Simulation summary

Crystal & Space group & System & Theory & Result \\
\hline
Ag$_2$Zn$_2$AlGaTe$_6$ & P1, no. 1 & at p = 6 GPa & hybrid DFT (HSE06) & theoretical band gap 1.42 eV \\
SrTiPt$_2$Ga & I$\bar{4}$m2, no. 119 & -0.5% (001) biaxial strain & DFT (PBEsol) & lowest optical phonon at the zone centre (negative if imaginary) 95.48 cm⁻¹ \\